Computed values

Compound  System  Functional  Remark  Result
initially unpassivated, dimerized silicon (100) in the buckled p(2×2) structure, after adsorbing 10.2 chlorine atoms per nm²  reaction 1/2 Cl2(g) → Cl(surface), surface unit cell of 1.18 nm²  RPBE//r²SCAN+rVV10  r2SCAN+rVV10 missed its lab check on metals; a rebuilt layer, which a real surface needn't reach  mean reaction energy (from zero up to this coverage) -1.88 eV; mean reaction energy (from 8.5 per nm² up to this coverage) -1.33 eV
Cu(110) slab, initially bare, with O surface coverage of 1.4 atoms per square nanometre  reaction H2O(g) → O(surface) + H2(g), surface unit cell of 0.72 nm²  RPBE//r²SCAN+rVV10  r2SCAN+rVV10 missed its lab check  mean reaction energy (from zero up to this coverage) 1.21 eV
Al(110) slab, initially bare, with F surface coverage of 17.8 atoms per square nanometre  reaction 1/2 F2(g) → F(surface), surface unit cell of 0.90 nm²  rev-vdW-DF2//r²SCAN+rVV10  r2SCAN+rVV10 missed its lab check; a rebuilt layer, which a real surface needn't reach  mean reaction energy (from zero up to this coverage) -4.61 eV; mean reaction energy (from 13.3 per nm² up to this coverage) -4.71 eV
HF/a-HfO₂ at 5.0 HF adsorbed per nm², with 6.7 OH per nm² before adsorption  reaction HF(g) → HF(surface, split or whole), surface unit cell of 1.20 nm²  r²SCAN+rVV10  not checked against measurements; a rebuilt layer, which a real surface needn't reach; one patch of a glass that a learned potential made  mean reaction energy (from zero up to this coverage) -1.49 eV; mean reaction energy (from 3.3 per nm² up to this coverage) -1.35 eV